SrPdGa (P-6m2) was studied in r²SCAN, where its real part of the dielectric function at 633 nm equals -9.7 and its ε_2 at 633 nm equals 6.5.